Simulation summary

1. Ga4Pt3Ca2Si [P-4m2]: DFT (r2SCAN) Fermi-level DOS projected onto Ca 3d orbitals (per eV per Ca atom) 0.32, Fermi-level DOS projected onto Pt 5d orbitals (per eV per Pt atom) 0.25, Fermi-level DOS projected onto Ga 4s orbitals (per eV per Ga atom) 0.059, Fermi-level DOS projected onto Ga 4p orbitals (per eV per Ga atom) 0.38, Fermi-level DOS projected onto Si 3p orbitals (per eV per Si atom) 0.22
2. C14H15NO [P-1]: r²SCAN+rVV10 shifted to the HSE06 gap static refractive index n(0) 1.73, electronic contribution to the dielectric constant 3.01, optical constant n at 589 nm 1.77, long-wavelength Δn 0.229, 589 nm birefringence 0.250, V-number 31
3. ZnAg4 [C2/m]: DFT (r2SCAN) plasma energy ħω_p 8.38 eV, v_F,rms 13.1 ×10⁵ m/s, bulk resistivity × electron mean free path 9.41 ×10⁻¹⁶ Ω m², minimum plasma energy ħω_p 8.17 eV, Drude plasma energy (maximum over directions) 8.49 eV, electrical resistivity times electron mean free path (ρ·λ) for transport along the best axis 8.83 ×10⁻¹⁶ Ω m²
4. Al8Y [I4/mmm]: DFT (r2SCAN) imaginary dielectric function ε_2 (interband only) at 0.5 eV 185, imaginary dielectric function ε_2 (interband only) at 0.75 eV 105, imaginary dielectric function ε_2 (interband only) at 1 eV 78, imaginary dielectric function ε_2 (interband only) at 1.25 eV 60, imaginary dielectric function ε_2 (interband only) at 1.5 eV 48, imaginary dielectric function ε_2 (interband only) at 2 eV 37
5. MnBi2LiO6 [R3]: hybrid DFT (HSE06) maximum magnitude of the atomic-sphere moment μ(Mn) 2.56 μB, maximum magnitude of the atomic-sphere moment μ(O) 0.21 μB
6. CoRbBr4 [I41/amd]: r²SCAN+U+rVV10 electron effective mass m* 18.00 m₀
7. Ga9HfSc2 [P4/mmm]: DFT (r2SCAN) enthalpy of formation -0.47 eV atom⁻¹
8. Sc2Co3Pt [R-3m]: DFT (r2SCAN) shear modulus 69.0 GPa, Young modulus 180 GPa, Poisson coefficient 0.30, density 8.69 g/cm³, incompressibility K 150 GPa, universal anisotropy index A^U 0.30
9. ZrCrKS4 [Pm]: DFT (r2SCAN) electron effective mass m* 0.89 m₀
10. IrY5Te4 [I4/mmm]: r²SCAN+rVV10 mean atoms-in-molecules (AIM) charge on Y 1.66 e, mean atoms-in-molecules (AIM) charge on Ir -2.36 e, mean atoms-in-molecules (AIM) charge on Te -1.48 e
11. SnCa2O2Se2 [C2/m]: DFT (r2SCAN) (remark: elastically unstable) density 4.70 g/cm³
12. HfSnP2O8 [C2/m]: DFT (r2SCAN) mean Bader atomic volume of hafnium 9.9 Å^3, mean Bader atomic volume of tin 21.0 Å^3, mean Bader atomic volume of phosphorus 2.8 Å^3, mean Bader atomic volume of oxygen 16.0 Å^3